gas-phase oxidative addition of CH4 to MoI4 to form MoH(CH3)I4; ωB97M-V//ωB97X-D3(BJ) (remark: this method missed its lab check on transition metals' reaction enthalpies); enthalpy of reaction at 298 K 213.4 kJ/mol; Gibbs free energy of the products relative to the reactants at 100 °C and 1 bar 263.6 kJ/mol; Gibbs free energy of the products relative to the reactants at 200 °C and 1 bar 276.5 kJ/mol; Gibbs free energy of the products relative to the reactants at 300 °C and 1 bar 289.0 kJ/mol; Gibbs free energy of the products relative to the reactants at 400 °C and 1 bar 301.2 kJ/mol
gas-phase oxidative addition CoCp(CO) + GeH4 → CoH(GeH3)Cp(CO); ωB97M-V//ωB97X-D3(BJ) (remark: this method missed its lab check on transition metals' reaction enthalpies); enthalpy of reaction at 298 K -62.6 kJ/mol; Gibbs free energy of the products relative to the reactants at 100 °C and 1 bar -2.1 kJ/mol; Gibbs free energy of the products relative to the reactants at 200 °C and 1 bar 14.1 kJ/mol; Gibbs free energy of the products relative to the reactants at 300 °C and 1 bar 30.3 kJ/mol; Gibbs free energy of the products relative to the reactants at 400 °C and 1 bar 46.2 kJ/mol
the gas-phase addition Mo((CH3)3CN)2Cl2 + H2O → Mo((CH3)3CNH)((CH3)3CN)(OH)Cl2; r²SCAN-D4//ωB97X-D3(BJ) (remark: not checked against measurements); enthalpy of reaction at 298 K -51.8 kJ/mol
SiBr3Cl + HCl → SiBr2Cl2 + HBr (gas-phase protonolysis); ωB97M-V//ωB97X-D3(BJ); enthalpy of reaction at 298 K -6.9 kJ/mol; Gibbs free energy of the products relative to the reactants at 100 °C and 1 bar -8.8 kJ/mol; Gibbs free energy of the products relative to the reactants at 200 °C and 1 bar -9.4 kJ/mol; Gibbs free energy of the products relative to the reactants at 300 °C and 1 bar -10.1 kJ/mol; Gibbs free energy of the products relative to the reactants at 400 °C and 1 bar -10.8 kJ/mol
gas-phase oxidative addition of CH3CH2I to Ru(CH2CHCH2)2 to form Ru(CH2CHCH2)2(C2H5)I; PBE0-D3(BJ)//ωB97X-D3(BJ) (remark: the same calculation in ωB97M-V missed its lab check on transition metals' reaction enthalpies; the path may end in a higher isomer of the product); enthalpy of reaction at 298 K -159.0 kJ/mol
the gas-phase oxidative addition Mo(CO)5 + HBr → MoHBr(CO)5; ωB97M-V//ωB97X-D3(BJ) (remark: this method missed its lab check on transition metals' reaction enthalpies; the path may end in a higher isomer of the product); enthalpy of reaction at 298 K -104.1 kJ/mol; Gibbs free energy of the products relative to the reactants at 100 °C and 1 bar -53.0 kJ/mol; Gibbs free energy of the products relative to the reactants at 200 °C and 1 bar -39.0 kJ/mol; Gibbs free energy of the products relative to the reactants at 300 °C and 1 bar -25.0 kJ/mol; Gibbs free energy of the products relative to the reactants at 400 °C and 1 bar -11.1 kJ/mol
the gas-phase silylation MoBr4 + SiHCl3 → Mo(SiCl3)Br3 + HBr; PW6B95-D3(BJ)//ωB97X-D3(BJ) (remark: not checked against measurements); enthalpy of reaction at 298 K 80.2 kJ/mol
In(CH3)2(NH2) + NH3 → In(CH3)(NH2)2 + CH4 (gas-phase protonolysis); r²SCAN-D4//ωB97X-D3(BJ); enthalpy of reaction at 298 K -33.4 kJ/mol
the gas-phase ligand exchange GeH4 + SiH2I2 → GeH3I + SiH3I; CCSD(T)//ωB97X-D3(BJ) (remark: not checked against measurements); enthalpy of reaction at 298 K 2.6 kJ/mol
the gas-phase ligand exchange TaH3Cl2 + BH3 → TaH4Cl + BH2Cl; ωB97M-V//ωB97X-D3(BJ) (remark: not checked against measurements); enthalpy of reaction at 298 K 104.0 kJ/mol; Gibbs free energy of the products relative to the reactants at 100 °C and 1 bar 96.4 kJ/mol; Gibbs free energy of the products relative to the reactants at 200 °C and 1 bar 94.3 kJ/mol; Gibbs free energy of the products relative to the reactants at 300 °C and 1 bar 92.1 kJ/mol; Gibbs free energy of the products relative to the reactants at 400 °C and 1 bar 89.8 kJ/mol
gas-phase protolytic ligand exchange SiH2(N(CH3)2)(NH2) + NH3 → SiH(N(CH3)2)(NH2)2 + H2; CCSD(T)//ωB97X-D3(BJ); enthalpy of reaction at 298 K -61.1 kJ/mol
the gas-phase ligand exchange Ru(CH3)Cp(CO)2 + SiH3N(CH3)2 → Ru(N(CH3)2)Cp(CO)2 + SiH3CH3; PBE0-D3(BJ)//ωB97X-D3(BJ) (remark: not checked against measurements); enthalpy of reaction at 298 K 62.1 kJ/mol